DFT results

Nb2VCr intermetallic (space group No. 123) / GGA-PBEsol / D(E) averaged from about 0.2 eV below to about 0.2 eV above EF: 1.372 states/eV per atom / mean carrier speed at the Fermi energy: 4.044 10⁵ m/s / Voigt–Reuss–Hill shear modulus: 29.62 GPa / Hill-averaged Young's modulus: 84.71 GPa / elastic tensor component C11: 310.0 GPa / elastic tensor component C12: 153.4 GPa